Simulation summary

crystal, system, method, remark, result
2×1-reconstructed clean Ge(001), "reaction SiH3CH3(g) → SiH2CH3* + H* (dissociative adsorption) at neighbouring atoms of two dimers in one row (bare Ge and bare Ge), 2.56 nm² cell", rev-vdW-DF2//r2SCAN+rVV10, not checked against measurements, E_ads before reaction (negative = bound) -0.40 eV; E(product) − E(separated reactants) -1.09 eV
the gas-phase reaction Rh(cod)Cp → Rh(cyclo[CH2CH2CHCHCH2CHCHCH])Cp + H, "cod: 1,5-cyclooctadiene", a collision-limit estimate on ωB97M-V//PBE0-D3(BJ) with Lindemann falloff, not checked against measurements, "common logarithm of an upper bound to k in s⁻¹ at 300 °C, N₂ bath gas at 100 Pa -16.8"
Gd substituting for Hf at the 180° domain wall on (010) in ferroelectric orthorhombic (Pca2_1) Hf₀.₅Zr₀.₅O₂, "with the tetragonal pattern kept and the polar layers in register, cations ordered in planes that alternate along c, charge -1, defect at (0, 0, 0) of the non-polar parent's cell, one defect per 53 Å² of wall", HSE06 on r2SCAN+rVV10 geometries, "not checked against measurements; the wall is held partway through a step, so it depends on the defects' spacing; uncorrected for its images' field, which can attract the wall", energy of attraction between the defect and the domain wall (negative if they repel) 0.124 eV
amorphous InGaZnO₄ quenched at 270 K/ps, "Zn atom (bonded to 4 O at 1.91 to 2.05 Å), defect-free, quenched sample 3", r2SCAN with semicore states, "such values missed their lab check; a learned potential made the glass; the sign means little, as η is near 1", ⁶⁷Zn quadrupolar coupling constant C_Q 10.7 MHz
SiO2 on Si0.75Ge0.25(110) strained to Si, "Si dangling bond (backed by three Si, a centre of the Pb family) near the interface, 0.9 Å into the Si0.75Ge0.25 from interface 1, total charge 0, reaction: Si• + HF → Si-F + H", HISS + transition-state theory with a kT/h prefactor, "one path at one site in one model; the released atom ends up bonded, not free; not checked against measurements", "common logarithm of the forward rate coefficient in s⁻¹, with zero-point correction, at 125 °C 0.9; common logarithm of the forward rate coefficient in s⁻¹, with zero-point correction, at 400 °C 6.0; log10(k_rev/s⁻¹) with zero-point energy correction at 125 °C -1.8; log10(k_rev/s⁻¹) with zero-point energy correction at 400 °C 4.5"
Si₀.₅Ge₀.₅(100)-(2×1) slab whose dimer atoms each carry one H, "C atom (in C5H13AlO; bonded to 3 H and Al; one of 2 alike) of reacted AlMe2(OiPr) (inserted into a surface Ge-Si bond), coverage 0.82 per nm²", PBEsol ΔSCF on r2SCAN+rVV10 geometries, not checked against measurements; one random arrangement of the alloy; other products may be lower, C 1s XPS chemical shift vs. gas-phase DMAI (its C bonded to 3 H and Al) -1.61 eV
•N≡Ga2Al center near the Si₃N₄ interface with polar Al₀.₂₅Ga₀.₇₅N surfaces, "1.1 Å into the Al0.25Ga0.75N from interface 2, the N face, (000-1), of Al0.25Ga0.75N against Si3N4", HSE, one site in one model, "net spin moment, q = -1 0.00 μ_B; distance from the N atom to its nearest bonded neighbor, Al, in the -1 charge state 1.812 Å; IAO charge of the N atom, charge state -1 -1.00 e"
amorphous In-Ga oxide (In:Ga = 1:2), "In atom (bonded to 6 O at 2.07 to 2.53 Å), defect-free, quenched sample 1", r2SCAN with semicore states, "such values missed their lab check, which had only other elements; a learned potential made the glass", nuclear quadrupole interaction constant C_Q(¹¹⁵In) 266 MHz
[In(C₂H₈N₂)₂(H₂O)₂]³⁺ complex in water, "octahedral, singlet, ligand bound by 4 amine N; ligand, in any protonation state: ethylenediamine", B3LYP-D4/C-PCM with 12 explicit outer waters, -, In–N(ligand amine) distance (mean) 2.266 Å; average indium–water bond length 2.268 Å; number of solute–outer water hydrogen bonds with the solute as donor 11; H-bond count with outer waters (solute as acceptor) 2
an extra Na atom in amorphous InGaZnO4, Fermi level at mid-gap, HSE06 on r2SCAN geometries, not checked against measurements; a learned potential made the glass, charge state with the lowest formation energy 1 e
clean Al-adatom AlN(0001̄)-(2×2) surface, "reaction SiH4(g) → SiH3* + H* (dissociative adsorption; SiH3 goes to the Al adatom and H to the N rest atom) at an adatom and the nearest rest atom (bare Al and bare N), 1.00 nm² cell", r2SCAN+rVV10, -, transition-state Bader charge of the reacting N atom -2.32 e; transition-state Bader charge of the reacting Al atom 2.44 e; transition-state Bader charge of the reacting Si atom 2.12 e; transition-state Bader charge of the reacting H atom -0.12 e
"germanium dangling bond with two Ge neighbors and one O neighbor, near the interface between Ge(001) and GeO₂", 0.8 Å into the Ge from interface 1, HISS, one site in one model; the same calculation in HSE06 failed its lab check on Si and SiC, effective correlation energy U_eff at charge state 0 0.45 eV
antiparallel bilayer of CdI2-type CaCl2 on InSe in AbbA CbA stacking, "sites lettered from the bottom, anions in capitals, strained to a common lattice", rev-vdW-DF2, not checked against measurements, potential step (top vacuum minus bottom vacuum) 128.5 mV; interlayer shear phonon frequency with the layers treated as rigid 17.1 1/cm; rigid-layer LBM frequency 30.9 1/cm
net deposition reaction MoCl₅ (g) + 5⁄2 CH₃CH₂OH (g) -> Mo (s) + 5⁄2 CH₃CHO (g) + 5 HCl (g), -, CCSD(T) with measured sublimation enthalpies, -, ΔH_rxn(298 K) 0.84 eV
a shorted capacitor of polar (Pca21) Hf0.5Zr0.5O2 (001) between Mo-ended MoN(0001) electrodes, "8 cation planes thick, ordered alloy, NiAs-type MoN strained to fit the film, abrupt single-domain model, polarization counted from cubic fluorite", r2SCAN+rVV10, this method missed its lab check; the electrode is strained by up to 8.1%; includes any change in the interface's bonding, electron barrier change ΔΦn upon polarization switching (away from the electrode minus toward it) -0.75 eV; thick-film-scaled change in the interfacial barrier EC − EF on ferroelectric switching (P away from minus toward the electrode) -0.63 eV; λ_eff -0.051 Å
amorphous SiO₂ with a surface OH density of 4.1 nm⁻², "band of the rock of CH3 bonded to N (the higher in wavenumber of 2 such; 3 modes per cell) at the reacting site before the step O-H* + O-Hf(NEtMe)3* → (O)2Hf(NEtMe)2* + HNEtMe (earlier: Hf(NEtMe)4 binds at O-H and loses NEtMe as HNEtMe), 1.5 nm² cell", GGA-PBEsol, "such values missed their lab check in r2SCAN+rVV10; one small patch, and a learned potential made the glass", intensity-weighted mean harmonic frequency 1208 1/cm
"substrate-free HfO₂ film with a thickness of 8 cation layers, cut parallel to the (011) plane of the polar Pca21 crystal", "polar axis c, 1×2 cell, with 1 × (OH⁻ added on the positive face and H⁺ added on the negative face) per 74 Å² cell", r2SCAN on r2SCAN+rVV10 geometries, not checked against measurements; sensitive to the arrangement of H, vacuum level (VL) offset of the +P face with respect to the −P face -0.51 eV
protolytic elimination of H₂ from SiHCl₃ + HN(CH₃)₂ to form SiCl₃N(CH₃)₂ in the gas phase, -, ωB97M-V//ωB97X-D3(BJ), this method missed its lab check on activation energies, activation enthalpy at 298 K relative to the separated reactants on the singlet surface 120.2 kJ mol⁻¹
an extra Nb atom in amorphous Ta4N5, "relaxed from the largest voids, mean over sites", RPBE on r2SCAN geometries, not checked against measurements; a learned potential made the glass, formation energy with μ_Nb = E(bulk Nb) -0.02 eV
alpha-quartz GeO₂, Y dopant on a Ge site (YGe), DD-RSH-CAM, the host's gap may be too wide; this method missed its lab check, (0/-1) thermodynamic transition level above the valence band edge 3.80 eV; (0/-1) thermodynamic transition level below the conduction band edge 4.86 eV
amorphous In-Ga-Zn oxide (In:Ga:Zn = 2:2:1), "Ga atom (neighbours O at 1.82, 1.84, 1.85 and 1.87 Å; nearest metal Ga at 3.16 Å), defect-free, quenched sample 3", r²SCAN, not checked against measurements; a learned potential made the glass, Ga 1s BE shift (initial state only) vs. mean Ga BE of the defect-free film -0.16 eV
a free-standing (110) film of 8 cation layers cut from polar orthorhombic (Pca21) ZrO2, "polar axis c, with 1 × (O replaced by NH) on each face per 37 Å² cell", r2SCAN+rVV10, not checked against measurements, "effective coordination number (ECN) in cation layer 1 from the surface, top and bottom averaged 5.3; effective coordination number (ECN) in cation layer 2 from the surface, top and bottom averaged 6.5; effective coordination number (ECN) in cation layer 3 from the surface, top and bottom averaged 6.9; effective coordination number (ECN) in cation layer 4 from the surface, top and bottom averaged 6.8"
cleavage of Al(CH₃)₃I* into Al(CH₃)₂I* and CH₃* on γ-TiAl(110) terminated by Al, -, r2SCAN+rVV10//rev-vdW-DF2, "the same calculation in rev-vdW-DF2 missed its lab check; only an estimate, as no saddle converged; the slab's lower magnetic state isn't used; a reactant or product has no intact minimum; further bonds break past the saddle", "ETS − EIS, with the adsorbed reactant as initial state 0.50 eV"
Co(NO) on Si-terminated CoSi₂(111), -, RPBE//rev-vdW-DF2, the same calculation in rev-vdW-DF2 missed its lab check, formation energy w.r.t. Co(s) + NH₃(g) + H₂O(g) + H₂(g) 1.30 eV